Formula, System, Method, Remark, ETS relative to the separated reactants [eV], Activation barrier relative to the adsorbed state [eV], ΔE_rxn (separated reactants → adsorbed products) [eV], ΔEr for non-interacting reactants going to non-interacting products [eV]
amorphous SiO2 with 4.1×10¹⁴ OH/cm², "reaction O-[C3H9Si]* + Hf(NO3)4 → O-Hf(NO3)3* + [C3H9Si]NO3 at a full inhibitor layer of (dimethylamino)trimethylsilane (bound by SiMe3(NMe2) + H* → SiC3H9* + C2H7N; 2.8 per nm²), in-plane cell area 1.45 nm²", ωB97M-V//r2SCAN+rVV10, not checked against measurements; one patch of a glass that a learned potential made; the slab has a lower form, 0.97, 1.76, 0.22, 0.08